First-principles data

Crystal	Space group	System	Method	Remark	Calculated band gap of the bands used [eV]
3C-silicon carbide	-	temperature: 300, carriers: electrons, doping: 19	r²SCAN's bands with HSE06's correction to the gap (without spin-orbit coupling)	-	2.22
Sn3AgPt2Th2Tm	P3m1	temperature: 300, carriers: holes, doping: 19	r²SCAN's bands with HSE06's correction to the gap (without spin-orbit coupling)	4f levels left out	0.54